First-principles data

compound	space group	system	method	remark	result
Re2Mo2S5Te3	No. 6	-	HSE06+D3(BJ)	-	density of states within about 0.4 eV of the Fermi level 0.296 states/eV per atom
Sc3Se	Cmcm	(001) surface, 16.9 Å film	DFT (r2SCAN)	-	density of states within about 0.2 eV of the Fermi level 1.099 states/eV per atom
WMoS2Te2	Pm	sheet, 3 layers	rVV10	doubtful	electron affinity 4.98 eV
LaPtNiAl	R3m	neutral Ni-on-Pt antisite, 32-atom cell	DFT-PBEsol	-	density of states within about 0.4 eV of the Fermi level 0.588 states/eV per atom
LaIrCoO6	P312	-	CHGNet 0.3.0 (machine-learned potential)	-	elastic constant C44 23.12 GPa; Poisson's ratio (Hill average) 0.370; longitudinal speed of sound in a polycrystal 4.071 km/s; transverse speed of sound in a polycrystal 1.847 km/s; elastic Debye temperature 263.4 K
beta-Bi2Rh	-	neutral O interstitial, Bi-rich environment, 24 atoms per supercell	SCAN	doubtful: it includes the strain energy of another functional's geometry	defect formation energy -0.39 eV
W3Nb4	No. 166	Ta dopant on a Nb site (next to 5 Nb and 3 W), substitution level 1/16	r2SCAN+SOC	-	density of states within about 0.4 eV of the Fermi level 0.844 states/eV per atom
K2MgCl2I2	I4/mmm	Te substituting for Cl, 1 in 10	RS-DDH	-	calculated gap between filled and empty levels 2.882 eV; net spin moment of the cell 1 μB; largest spin moment on one atom 0.503 μB
Pb3Li8(110) surface	No. 12	12.1 Å thick film	HISS	-	density of states within about 0.2 eV of the Fermi level 0.219 states/eV per atom
CaKCl3	No. 63	Sr dopant on a Ca site, substitution level 1/6	DD-r2SCANH	doubtful: the step to a band edge, which was taken from another method's bands, may not hold here	calculated widest gap near the Fermi level 8.802 eV; calculated gap between filled and empty levels 8.802 eV
Cr3Si-type PtMo3	-	As dopant on a Pt site, with 25% arsenic	DFT (r2SCAN)	-	lattice constant a 4.973 Å; mean distance from the doped site to its 12 nearest neighbours 2.759 Å; change in volume per atom -0.740 %
GaCo4Sc5	No. 123	-	DFT-PBEsol	-	volume 15.3 Å³/atom